DFT results

Formula; Symmetry; Functional; Mean interatomic distance between germanium and its 8 nearest neighbouring atoms [Å]
Y2Ni8SiGe; Immm, no. 71; r2SCAN; 2.413